Bi2CdSe4 (C2/m)
functional: r²SCAN+rVV10
average Bader charge of Bi: 1.15 e
average Bader charge of Cd: 0.87 e
average Bader charge of Se: -0.79 e

AuNpSrTe3 (Cmcm, #63)
functional: r²SCAN+rVV10
mean Bader atomic volume of strontium: 20.6 Å3
mean Bader atomic volume of gold: 26.0 Å3
mean Bader atomic volume of neptunium: 22.8 Å3
mean Bader atomic volume of tellurium: 39.0 Å3

IrPtSn4 (P4/mmm, #123)
functional: r2SCAN
bulk modulus K: 119 GPa

F6HgNiSr (P-31c, #163)
functional: r²SCAN+U shifted to the HSE06 gap
static refractive index n(0): 1.55
optical permittivity ε_opt: 2.40
n at 589 nm: 1.56
long-wavelength birefringence: 0.039
birefringence (λ = 589 nm): 0.043
V-number: 48